Simulation summary

MoSTe [#186], N_S, 1 of 8 replaced by r2SCAN+rVV10 (remark: doubtful: it includes the strain energy of another functional's geometry) → ΔE_sub 1.8 eV